First-principles data

formula, case, functional, calculated band gap [eV]
Zr2MnRh, "(110) film, about 11 Å thick, with Fe for the outermost Mn", HSE, 0.00